ωB97X-D3(BJ) predicts that gaseous Ta(NMe2)2⁺ (singlet, cation of: bis(dimethylamido)tantalum) (remark: a ground state's spin is unsure) has a zero-point vibrational energy of 4.489 eV.
G₀W₀@r2SCAN + r2SCAN relaxation energies predicts that the Clᵢ defect in alpha-BeO (remark: a lower state may be missing; the guest may have taken a host atom's site; a charge may not be stable; an unsure finite-size correction; the carriers may be the host's own; the host's gap may be too narrow; the carriers probably lie mostly on the host's atoms; not converged with the cell's size; not checked against measurements) has a (+2/+1) charge transition level above the VBM of 0.11 eV.
HSE06 on r2SCAN geometries predicts that an O atom (bonded to 1 Ga and 3 Zn; 2.97 Å from the defect) at an O vacancy (charge +2; the missing O was bonded to 1 In and 3 Zn; nearest metals Zn at 2.0 Å, Zn at 2.0 Å, Zn at 2.3 Å, In at 2.4 Å and In at 3.3 Å) in amorphous 1:1:2 indium-gallium-zinc oxide (remark: such values missed their lab check; a learned potential made the glass; includes a lasting rearrangement of the glass) has a ¹⁷O quadrupole coupling C_Q (eQV_zz/h) of -3.00 MHz.
optB86b-vdW on r2SCAN geometries gives dissolved W in Mo2N (space group I41/amd) (rich limits set by the pure elements or spontaneous vacancies, ignoring other compounds) (remark: not checked against measurements; the host's order may not be its lowest; the perfect host can distort, which makes this less sure; a lower, rearranged form of the interstitial may be missing; this route is in doubt) a Mo-rich equilibrium activation enthalpy of interstitial diffusion, with its most stable site as the zero of energy of 7.90 eV and a N-rich equilibrium activation enthalpy of interstitial diffusion, with its most stable site as the zero of energy of 8.15 eV.
r2SCAN+rVV10 gives Ti-substituted Pca2₁ HfO₂, 6.25% of cation sites (film orientation (111), 0% biaxial strain, Hf₃₀Ti₂O₆₄ simulation cell, one quasi-random structure) an ECN of Ti of 6.0, a mean bond length at Ti sites of 2.022 angstrom, an ECN of Hf of 6.8, a mean bond length at Hf sites of 2.129 angstrom, an ECN of O of 3.4 and a mean bond length at O sites of 2.120 angstrom.
optB88-vdW//r2SCAN+rVV10 gives the reaction O-H* + MoCl5 → O-MoCl4* + HCl at a full inhibitor layer of butanoic acid (bound by nPrCOOH + OH* → C4H7O2* + H2O; 4.5 per nm²), less one molecule per cell, on a-Al₂O₃ with an OH site density of 7.2 sites/nm² (slab cell with a surface area of 1.11 nm²) (remark: not checked against measurements; a surface atom is drawn up, over an unknown barrier; one patch of a glass that a learned potential made; the reference layer relaxed to a lower form; the separated products may be too high; the slab has a lower form) a net reaction energy with reactants and products at infinite separation of -0.22 eV.
detailed balance with unit sticking on rev-vdW-DF2 predicts that Al(N(CH3)2)2(EtCp) adsorbed on Al-terminated RuAl(100) (remark: this method missed its lab check on binding energies) has a log10 k_des (s⁻¹) at 200 °C of -12.8, a log10 k_des (s⁻¹) at 300 °C of -6.7 and a log10 k_des (s⁻¹) at 400 °C of -2.5.
r2SCAN+rVV10 gives H₂S on H-terminated Si₀.₅Ge₀.₅(100)-(2×1), with one H per dimer atom (intact molecule, surface coverage 0.82 nm^-2) (remark: one random arrangement of the alloy) a minimum nonbonded S(ads)···H(surf) distance of 2.84 angstrom and a largest S-H bond length change upon adsorption of 0.003 angstrom.